Computed values

MACE-MPA-0 (machine-learned potential) gives CaO6Ru2 (space group #162) a volume of 13 Å³ per atom.
r2SCAN+D3(BJ)-ATM gives a neutral F interstitial in Rb2LiAlH6 (space group P-3m1) (60-atom cell, from the pure elements) (remark: doubtful: it includes the strain energy of another functional's geometry) a formation energy of -3.4 eV.
r²SCAN gives a (100) film of RuRh8 (about 8 Å thick ({110} on the underlying cubic axes), with Ni for the outermost Rh) a spin polarisation near the Fermi level of -10.66 % and a largest spin moment on one atom of 0.959 μB.
GGA-PBEsol gives Si-site W (WSi) in Bi2O9Si3 (space group #176) (1 in every 6 substituted) (remark: doubtful: two programs disagree under PBEsol) a largest spin moment on one atom of 0.802 μB.